DFT results

LAK on r2SCAN geometries gives a Ga atom (bonded to 4 O; 2.70 Å from the defect) at interstitial H (charge +1; as a hydroxyl; nearest metals In at 2.6 Å, Zn at 2.6 Å, In at 2.6 Å, Ga at 2.7 Å and Zn at 2.9 Å) in amorphous InGaZnO4 (cooled at 3 K/ps) (remark: such values missed their lab check; a learned potential made the glass; includes a lasting rearrangement of the glass) a ⁷¹Ga NMR quadrupolar coupling parameter C_Q of 16.6 MHz.